Simulation summary

adsorbed HfCl4 on the clean p(2×2)-reconstructed Si0.5Ge0.5(100) surface with buckled dimers, adsorbed as the whole molecule, 0.82 per square nanometre by r²SCAN+rVV10 (remark: one random arrangement of the alloy) -> shortest adsorbate–surface Hf–Ge distance 2.97 Å, shortest adsorbate–surface Cl–Si distance 2.31 Å, largest-magnitude change in Hf-Cl bond length on adsorption (signed) 0.231 Å